Computed values

ordered Cd0.5Hg0.5S (space group P-4m2, no. 115) (applied [110]–[001] shear of +6.75%) was studied in CHGNet 0.3.0+D3(BJ) (machine-learned potential), where its softest optical mode frequency at q = 0 (negative if unstable) equals 22.80 cm-1. Within PET-MAD-S 1.6 (machine-learned potential), hafnium silicon telluride (space group P4/nmm, no. 129) is found to have a softest optical mode frequency at q = 0 (negative if unstable) of 64.39 cm-1. Within GFN1-xTB (tight binding), rock-salt TiN (space group Fm-3m) (-4.5% biaxial strain in the (001) plane) is found to have a softest optical mode frequency at q = 0 (negative if unstable) of 176.3 cm-1. Within SevenNet-l3i5 (machine-learned potential), O6Pb2SnZr (space group P4/mmm, no. 123) is found to have a softest optical mode frequency at q = 0 (negative if unstable) of -117.4 cm-1. Nb7MoN8 (space group Pmm2) was studied in MACE-MPA-0 (machine-learned potential), where its softest optical mode frequency at q = 0 (negative if unstable) equals 94.85 cm-1. Within PET-OMat-S (machine-learned potential), a freestanding sheet of tantalum disulfide (isotropic in-plane strain of +2%) is found to have a softest optical mode frequency at q = 0 (negative if unstable) of 212.4 cm-1. Within DFT-r2SCAN, GaAlNSb (space group Pmm2) is found to have a softest optical mode frequency at q = 0 (negative if unstable) of 100.5 cm-1. Within PET-OMat-S (machine-learned potential), zirconium carbide (space group P63/mmc, no. 194) (at 5 GPa) is found to have a softest optical mode frequency at q = 0 (negative if unstable) of 207.2 cm-1. zinc-blende indium nitride ([111] axis strained uniaxially by -2%) was studied in PET-OMat-S (machine-learned potential), where its softest optical mode frequency at q = 0 (negative if unstable) equals 440.2 cm-1. Au6CdSe6Zr (space group R3, no. 146) was studied in PET-MAD-S 1.6 (machine-learned potential), where its softest optical mode frequency at q = 0 (negative if unstable) equals 27.72 cm-1. Within MACE-MPA-0+D3(BJ) (machine-learned potential), BaO9Sr2Ti3 (space group P-3m1, no. 164) is found to have a softest optical mode frequency at q = 0 (negative if unstable) of -118.8 cm-1. MgSSeZn (space group Pmm2, no. 25) ([001] axis strained uniaxially by +2%) was studied in DFT-PBE, where its softest optical mode frequency at q = 0 (negative if unstable) equals 81.86 cm-1 and its relative permittivity ε_r (electronic contribution, averaged over directions) equals 5.364. Within rev-vdW-DF2, WMoSe3Te (space group P3m1) is found to have a softest optical mode frequency at q = 0 (negative if unstable) of 24.94 cm-1. Within DFT-r2SCAN, cooperite (platinum(II) sulfide) (-0.75% (001) biaxial strain) is found to have a softest optical mode frequency at q = 0 (negative if unstable) of 109.1 cm-1. Cl5INa6 (space group Cmmm, no. 65) was studied in PET-MAD-S 1.6 (machine-learned potential), where its softest optical mode frequency at q = 0 (negative if unstable) equals 47.07 cm-1. hexagonal diamond Sn (space group P63/mmc) was studied in PET-OMat-S (machine-learned potential), where its softest optical mode frequency at q = 0 (negative if unstable) equals 30.34 cm-1. Within DFT-PBE, Al2InP3 (space group P3m1, no. 156) is found to have a softest optical mode frequency at q = 0 (negative if unstable) of 64.96 cm-1 and a relative permittivity ε_r (electronic contribution, averaged over directions) of 8.931. Within PET-OMAD-S (machine-learned potential), Se3Y4 (space group R-3m, no. 166) is found to have a softest optical mode frequency at q = 0 (negative if unstable) of 65.46 cm-1. Within r2SCAN+rVV10, perovskite cesium calcium chloride (+3% (110) biaxial strain) is found to have a softest optical mode frequency at q = 0 (negative if unstable) of 39.54 cm-1. cubic molybdenum trioxide (same cell size and shape as ReO3) was studied in DFT-r2SCAN, where its softest optical mode frequency at q = 0 (negative if unstable) equals -429.7 cm-1. Ga2AlN3 (space group P63mc) (+2.25% shear strain between [0001] and [11-20]) was studied in DFT-PBEsol, where its softest optical mode frequency at q = 0 (negative if unstable) equals 79.52 cm-1, its relative permittivity ε_r (electronic contribution, averaged over directions) equals 5.350 and its isotropically averaged refractive index n(λ → ∞) equals 2.313. Ba2O6SnZr (space group P4/mmm, no. 123) (+0.5% (001) biaxial strain) was studied in DFT-PBEsol, where its softest optical mode frequency at q = 0 (negative if unstable) equals 84.90 cm-1. Within DFT-PBEsol, zinc-blende mercury selenide (space group F-43m, no. 216) (+4.5% biaxial strain in (001), no Poisson relaxation) is found to have a softest optical mode frequency at q = 0 (negative if unstable) of 94.87 cm-1. Sn2ZrNbO6 (space group R3m) was studied in MACE-MPA-0 (machine-learned potential), where its softest optical mode frequency at q = 0 (negative if unstable) equals 60.34 cm-1.